Simulation summary

[HSE06 hybrid DFT] C in Fd-3m, Pd on C's site, in its lowest form at each charge: relaxation volume (charge +1, Fermi level at the valence band top) = 12.0 Å³, relaxation volume (charge +1, Fermi level at the conduction band bottom) = 12.8 Å³, slope of the formation energy with tensile biaxial strain in the (001) plane (charge +1, Fermi level at the valence band top) = -618 meV/%, slope of the formation energy with tensile strain under uniaxial stress along [110] (charge +1, Fermi level at the valence band top, minimum over orientations) = -356 meV/%, slope of the formation energy with tensile strain under uniaxial stress along [110] (charge +1, Fermi level at the valence band top, maximum over orientations) = -256 meV/%
[HSE06 hybrid DFT] diamond-cubic Ge, antimony-gallium pair (SbGe–GaGe), energetically preferred configuration in each charge state: relaxation volume (charge 0) = 11.8 Å³, slope of the formation energy with tensile biaxial strain in the (001) plane (charge 0) = -70 meV/%, slope of the formation energy with tensile strain under uniaxial stress along [110] (charge 0, minimum over orientations) = -35 meV/%, slope of the formation energy with tensile strain under uniaxial stress along [110] (charge 0, maximum over orientations) = -33 meV/%
[r2SCAN meta-GGA] RuO2 in P42/mnm, F migration by the interstitial mechanism, at the highest saddle for diffusion along [001], F next to 2 Ru and 6 O (remark: run without spin, though r2SCAN would give the crystal moments; rough, from a coarse k-mesh): relaxation volume = 1.9 Å³
[r2SCAN meta-GGA] wurtzite GaN in P63mc, Fe on Ga's site next to interstitial Li, in its lowest form at each charge (remark: not checked against measurements): relaxation volume (charge 0) = 7.0 Å³, slope of the formation energy with tensile biaxial strain in the (001) plane (charge 0) = -127 meV/%, slope of the formation energy with tensile strain under uniaxial stress along [100] (charge 0, minimum over orientations) = -59 meV/%, slope of the formation energy with tensile strain under uniaxial stress along [100] (charge 0, maximum over orientations) = -34 meV/%
[r2SCAN meta-GGA] wurtzite BeO, vacancy-nitrogen pair (VO–NO), in the energetically most favorable arrangement on its migration route (remark: a rival form or path lies close; not checked against measurements): relaxation volume (charge -1, Fermi level at the valence band top) = 1.1 Å³, relaxation volume (charge -1, Fermi level at the conduction band bottom) = -6.8 Å³
[r2SCAN meta-GGA] zinc-blende GaP in F-43m, cubic, substitutional iridium on the gallium site (IrGa), energetically preferred configuration in each charge state (remark: the spin is unsure; not checked against measurements): relaxation volume (charge 0) = -4.7 Å³, slope of the formation energy with tensile biaxial strain in the (001) plane (charge 0, minimum over orientations) = -49 meV/%, slope of the formation energy with tensile biaxial strain in the (001) plane (charge 0, maximum over orientations) = 69 meV/%, slope of the formation energy with tensile strain under uniaxial stress along [110] (charge 0, minimum over orientations) = -91 meV/%, slope of the formation energy with tensile strain under uniaxial stress along [110] (charge 0, maximum over orientations) = 43 meV/%
[HSE06 hybrid DFT] diamond cubic Si in Fd-3m, cubic, gallium-vacancy complex (VSi–GaSi), energetically preferred configuration in each charge state: relaxation volume (charge 0) = -8.2 Å³, slope of the formation energy with tensile biaxial strain in the (001) plane (charge 0, minimum over orientations) = 24 meV/%, slope of the formation energy with tensile biaxial strain in the (001) plane (charge 0, maximum over orientations) = 140 meV/%, slope of the formation energy with tensile strain under uniaxial stress along [110] (charge 0, minimum over orientations) = -13 meV/%, slope of the formation energy with tensile strain under uniaxial stress along [110] (charge 0, maximum over orientations) = 121 meV/%
[HSE06 hybrid DFT] alpha-quartz GeO2 in P3121, Al on Ge's site next to Al on Ge's site, in its lowest form at each charge (remark: not checked against measurements): relaxation volume (charge -1, Fermi level at the valence band top) = 11.0 Å³, relaxation volume (charge -1, Fermi level at the conduction band bottom) = 2.0 Å³
[DD-r²SCAN] beta-Si₃N₄, oxygen-hafnium pair (Oᵢ–Hf_Si), energetically preferred configuration in each charge state (remark: not checked against measurements): relaxation volume (charge 0) = 14.0 Å³, slope of the formation energy with tensile biaxial strain in the (001) plane (charge 0) = -284 meV/%, slope of the formation energy with tensile strain under uniaxial stress along [100] (charge 0, minimum over orientations) = -116 meV/%, slope of the formation energy with tensile strain under uniaxial stress along [100] (charge 0, maximum over orientations) = -42 meV/%
[DD-r²SCAN] 4H-SiC, fluorine-sulfur pair (Fᵢ–S_C), energetically preferred configuration in each charge state (remark: not checked against measurements): relaxation volume (charge 0) = 17.6 Å³, slope of the formation energy with tensile biaxial strain in the (001) plane (charge 0) = -456 meV/%, slope of the formation energy with tensile strain under uniaxial stress along [100] (charge 0, minimum over orientations) = -183 meV/%, slope of the formation energy with tensile strain under uniaxial stress along [100] (charge 0, maximum over orientations) = -181 meV/%
[HSE06 hybrid DFT] monoclinic HfO₂ in P2₁/c, monoclinic, copper-yttrium pair (Cuᵢ–Y_Hf), energetically preferred configuration in each charge state (remark: not checked against measurements): relaxation volume (charge +1, Fermi level at the valence band top) = 13.0 Å³, relaxation volume (charge +1, Fermi level at the conduction band bottom) = 13.1 Å³
[r2SCAN meta-GGA] zinc-blende InP, vacancy-zirconium pair (VIn–ZrIn), in the energetically most favorable arrangement on its migration route (remark: this method missed its lab check): relaxation volume (charge -2, Fermi level at the valence band top) = -17.3 Å³, relaxation volume (charge -2, Fermi level at the conduction band bottom) = -44.7 Å³
[HSE06 hybrid DFT] A-La₂O₃, yttrium-fluorine pair (YLa–FO), energetically preferred configuration in each charge state (remark: not checked against measurements): relaxation volume (charge -1, Fermi level at the valence band top) = 6.7 Å³, relaxation volume (charge -1, Fermi level at the conduction band bottom) = 5.8 Å³, slope of the formation energy with tensile biaxial strain in the (001) plane (charge -1, Fermi level at the valence band top) = -99 meV/%, slope of the formation energy with tensile strain under uniaxial stress along [100] (charge -1, Fermi level at the valence band top, minimum over orientations) = -32 meV/%, slope of the formation energy with tensile strain under uniaxial stress along [100] (charge -1, Fermi level at the valence band top, maximum over orientations) = 4 meV/%
[HSE06 hybrid DFT] alpha-Al2O3 in R-3c, interstitial Rh, in its lowest form at each charge (remark: not checked against measurements): relaxation volume (charge +1, Fermi level at the valence band top) = 16.8 Å³, relaxation volume (charge +1, Fermi level at the conduction band bottom) = 25.0 Å³
[DFT (PBEsol)] zircon (ZrSiO₄), vacancy-fluorine pair (VO–FO), in the energetically most favorable arrangement on its migration route (remark: a rival form or path lies close; not checked against measurements): relaxation volume (charge +1, Fermi level at the valence band top) = -3.0 Å³, relaxation volume (charge +1, Fermi level at the conduction band bottom) = 1.2 Å³
[RPBE] rock-salt TaC in Fm-3m, Pt on Ta's site (remark: not checked against measurements): relaxation volume = 1.3 Å³, slope of the formation energy with tensile biaxial strain in the (001) plane = -42 meV/%, slope of the formation energy with tensile strain under uniaxial stress along [100] = -18 meV/%